{"compound": "zinc-blende GaSb", "space_group": "F-43m", "system": "interstitial Al, charge +1", "method": "DFT (PBEsol)", "remark": "from a small supercell, whose images affect the defect strongly; the host's gap nearly or wholly closes in this functional", "Al self-force constant (same in all directions) [eV/Å²]": 3.8}